Calculated properties

| formula | theory | density ρ [g/cm3] | signed distance to the hull of all other phases (positive above) [meV atom⁻¹] | cohesive energy [eV per atom] | density of states at the Fermi energy [per eV per atom] |
|---|---|---|---|---|---|
| C15 CaNi2 | r2SCAN | 5.80 | -4 | 3.92 | 0.74 |